Calculated properties

compound, space group, case, theory, remark, result
HfO2 (hafnium oxide), "Pca21, No. 29", "Hf-site Ta neighboring Hf-site Y, charge -1, spin 1/2, about C1 symmetry, nucleus: Hf with 7 O at 2.04 to 2.24 Å, 3.47 Å from the atom with the most spin", hybrid DFT (HSE06), the electron may be partly the host's own, net spin on the atom (in its Voronoi cell) 0.005 electrons; net d spin on the atom (in its PAW sphere) 0.004 electrons
an In dangling bond (backed by two P and one O) near the interface of Al2O3 on In-terminated InP(001), -, "0.5 Å into the InP from interface 1, the upper cation-terminated (001) face of InP against Al2O3, total charge 0, reaction: In-H → bare In + H on a nearby anion", HISS + transition-state theory with a kT/h prefactor, one path at one site in one model; not checked against measurements, log10 of the zero-point-corrected forward rate per second (at 125 °C) -0.8; log10 of the zero-point-corrected forward rate per second (at 400 °C) 5.0; log10 of the zero-point-corrected reverse rate per second (at 125 °C) 7.5; log10 of the zero-point-corrected reverse rate per second (at 400 °C) 9.9
*NH3 → *NH2 + *H on Ir(111) predosed with chlorine to 7.8 atoms nm⁻², -, 1.03 nm² of surface per periodic cell, r2SCAN+rVV10//rev-vdW-DF2, "not checked against measurements; the layer rearranges into a higher form than its reference, and a lower one may exist; the search may have missed a lower arrangement of the layer", reaction energy (each species adsorbed separately) 1.54 eV
H transfer to the surface (SiH4* → SiH3* + H*) on the Si-terminated NiSi2(111) slab with a preadsorbed Cl layer of 9.5 atoms nm⁻², -, 1.15 nm² of surface per periodic cell, rev-vdW-DF2, "not checked against measurements; the surface itself rearranges; the layer rearranges into a higher form than its reference, and a lower one may exist", reaction energy (each species adsorbed separately) 0.51 eV
vitreous ZrO2, -, "reaction Zr-O + H2S → Zr-SH + H-O of one molecule with one Zr-O bond, for one 2.01 Å Zr–O bond chosen for its low-energy transition state, attacked Zr coordinated by 6 O, leaving O by 3 Zr, Zr–O–Zr angles 99° and 151° to that bond", rev-vdW-DF2 on r2SCAN+rVV10 geometries, not checked against measurements; a learned potential made the glass; other bonds change too; the search is unsure in glasses with a metal, energy of the molecule beside the bond before it reacts (relative to the free gas and the empty glass) 1.20 eV
α-cristobalite SiO2(101) with a single-silanol density of 4.9 nm⁻², -, "band of the antisymmetric Si-C stretch of CH3 bonded to Si (mixed with the rock of CH3 bonded to Si; one mode per cell) at the reacting site before the step O-SiMe3* + InMe3 → O-InMe2* + SiMe4 (earlier: SiMe3(NMe2) binds at O-H and loses NMe2 as HNMe2), cell covering 1.6 square nanometres", r2SCAN+rVV10, "not checked against measurements; less sure, as it couples to atoms that were held", "infrared intensity (per cell, field normal to the surface) 0.1 km/mol"
"initially bare α-Al2O3(0001), then modified (O replaced by 2 F: 7.3 per nm²)", -, "recoil ejection of AlF from the surface, kick along the outward normal to the group AlF as a whole, which has 1 Al-O and 2 Al-F bonds to the surface and whose Al lies 0.88 Å below the highest atom, 1.37 nm² cell at 0 K, one trajectory after a recoil of 8.51 eV, the departing fragment being the kicked atoms with any ligands that hung on them, less any that have broken away", r2SCAN molecular dynamics, -, magnetic moment within the departing fragment's atomic spheres (at 8.84 fs) 0.00 μB; magnetic moment within the departing fragment's atomic spheres (at 19.64 fs) 0.00 μB; magnetic moment within the departing fragment's atomic spheres (at 33.35 fs) 0.00 μB; magnetic moment within the departing fragment's atomic spheres (at 54.24 fs) 0.00 μB; magnetic moment within the departing fragment's atomic spheres (at 77.17 fs) 0.00 μB; magnetic moment within the departing fragment's atomic spheres (at 112.55 fs) 0.00 μB
H2 adsorbed on Rh(211) precovered with 7.5 O per nm², -, 1.07 nm² cell, rev-vdW-DF2, -, net Bader charge on the adsorbate 0.03 e; work function change on adsorption -0.07 eV; highest harmonic wavenumber of the adsorbate 2305 cm-1
polar Pca2₁ phase of Hf0.5Zr0.5O2 with 3.12 cat.% Zn and compensating vacancies on 1.56% of O sites, -, "biaxially strained (0%) (111) film, single Zr16Hf15ZnO63 SQS, coherent polarization reversal through the tetragonal structure", DFT (LDA), the same calculation in r2SCAN+rVV10 missed its lab check; real films switch at far lower fields, intrinsic coercive field from the path's steepest slope (forward) 10.7 MV/cm; intrinsic coercive field from the path's steepest slope (backward) 9.7 MV/cm
(0001) surface of β-Si3N4 bearing 6.0 OH and 6.0 NH per nm², -, "one impact of a neutral 25 eV Ar atom, incident normal to the surface, aimed at a point 0.1 Å from the highest Si atom, on a line 0.96 Å from O 1.2 Å above the top and 1.84 Å from H 1.1 Å above the top, slab at 0 K, depths below the host's highest atom, with negative values above it", r2SCAN molecular dynamics, "the total energy wasn't well conserved; one trajectory, not a mean", kinetic energy of the slab (at 161 fs) 6.00 eV; kinetic energy of the slab (at 201.1 fs) 5.42 eV
amorphous Ga-Zn oxide (Ga:Zn = 2:1), -, "O atom (neighbours Ga at 1.82 Å (which has 4 O), Ga at 1.89 Å (5 O), Ga at 2.00 Å (5 O)), defect-free, quenched sample 4, 1 eV broadening, energy scale calibrated to ZnO's measured peak", LAK with a full core hole on r2SCAN geometries, such values missed their lab check; a learned potential made the glass, onset of the O K-edge absorption (where the cross-section reaches 0.25 Mb) 532.82 eV; centroid of the O K-edge absorption (over 528 to 548 eV) 539.00 eV; peak energy of the O K-edge absorption (1st of 3 peaks) 535.2 eV; peak energy of the O K-edge absorption (2nd of 3 peaks) 540.0 eV; peak energy of the O K-edge absorption (3rd of 3 peaks) 544.8 eV
a shorted capacitor of monoclinic (P21/c) HfO2 (001) between Rh(110) electrodes, -, "8 cation planes thick, clamped to the polar phase's lattice, twofold axis a along the polar phase's long axis, fcc Rh strained to fit the film, abrupt single-domain model", r2SCAN+rVV10, not checked against measurements, out-of-plane zero-field polarization of the structure in the film's middle (counted from cubic fluorite) 0.0 μC/cm²; electric displacement field in the film's middle 0.0 μC/cm²; out-of-plane strain in the film's middle (relative to the bulk at the same in-plane lattice) 0.4 %
4H SiC (0001) slab with one H on every top Si atom, -, "one impact of a neutral 25 eV Ar atom, incidence normal to the surface, impact site 0.1 Å from the uppermost Si atom, passing 0.10 Å from H sitting 1.5 Å above the top and 0.10 Å from Si sitting at the top, target at 0 K", r2SCAN molecular dynamics, "one trajectory, not a mean", "greatest depth of the Ar (below the host's highest atom, negative above it) -0.58 Å; closest approach of the projectile to any C atom 2.25 Å; closest approach of the projectile to any H atom 1.28 Å; closest approach of the projectile to any Si atom 1.92 Å; greatest recoil energy of any of the slab's C atoms 1.16 eV; greatest recoil energy of any of the slab's Si atoms 3.41 eV"
Pt-Al compound PtAl2, "Fm-3m, No. 225", "fluorite structure, uniaxial compression along [111], other stress components relaxed", DFT-PBEsol, the structure may change to another form before the highest stress; past the first instability in r2SCAN, true compressive stress (at 24% compressive strain) 25.9 GPa; true compressive stress (at 26% compressive strain) 26.3 GPa; true compressive stress (at 28% compressive strain) 32.0 GPa; true compressive stress (at 30% compressive strain) 40.6 GPa
"(OH + H)/AlN(10-10) at full coverage (one OH atop each surface Al, one H atop each surface N)", -, "band of the Al-O stretch of OH bonded to Al (mixed with the bend of OH bonded to Al; motion of the slab's own bonds; 4 modes per cell) at the reacting site before the step O-H* + HfCl4 → O-HfCl3* + HCl, cell covering 0.9 square nanometres", r2SCAN+rVV10, -, mean length of the stretching bonds 1.735 Å; Cartesian force constant between the bond's two atoms (along the bond) 19.3 eV/Å²; share of the named motion in the band 70 %
Al3Sc, Pm-3m, Y on Al's site, optB86b-vdW on r2SCAN geometries, not checked against measurements, solution energy (against bulk Y and bulk Al) 1.67 eV